Q: What does r2SCAN+rVV10 give for the reaction O-TaCl4* + NH3 → O-TaCl3(NH2)* + HCl (co-reactant's ligand exchange; following O-H* + TaCl5 → O-TaCl4* + HCl; the grafted Ta is bonded to one O and one OH of the surface) on α-cristobalite SiO₂(101) with 4.9 single Si-OH groups per nm² (1.63 nm² supercell) (remark: not checked against measurements)?
A: The energy of adsorption before reaction, with negative values for bound states is -1.49 eV, the reaction energy from separated reactants to separated products is 0.49 eV, the reaction energy from separated reactants to separated products, best site found is 0.37 eV, the energy of reaction from isolated reactants to adsorbed products, before any product desorbs is 0.04 eV and the ΔE_des of the gaseous product is 0.44 eV.

Task: estimate the RPBE//r2SCAN+rVV10 result for the etch step (*C)3SiH + HF(g) → (*C)3SiF + H2(g) (HF replacing H) on 4H-SiC(0001):H (1 H per top Si) (cell area 0.98 nm²) (remark: not checked against measurements; on the hexagonally stacked one of this polytype's two terraces).
Answer: energy change on adsorption of the intact reactant (negative if bound) 0.01 eV, reaction energy from separated reactants to separated products -1.12 eV, ΔE_rxn from isolated reactants to adsorbed products (before desorption) -1.14 eV and E_des of the gaseous product 0.01 eV

Task: estimate the r2SCAN+rVV10 result for the etch step (*Si)2Si(OH)2 + HF(g) → (*Si)SiF(OH)2 + *SiH (HF breaking the Si-Si back bond; once the site has reacted with 1 H2O) on (2×1) Si(100) with H on every dimer atom, one each (1.18 nm² supercell) (remark: not checked against measurements).
Answer: energy of adsorption before the reaction step (negative if bound) -0.45 eV and reaction energy with the separated reactants as the zero of energy -1.32 eV

Q: What does HSE06-D3(BJ)//r2SCAN+rVV10 give for the ligand transfer F* + SiCl4 → Cl* + SiFCl3, which hands Cl to the added Al atom (originally bonded to 5 F; already with 2 Cl in place of as many F) on alpha-AlF₃ (011̄2) slab with one surplus AlF₃ formula unit on the surface (1.92 nm² supercell) (remark: not checked against measurements)?
A: The energy of adsorption before the reaction step (negative if bound) is -0.67 eV.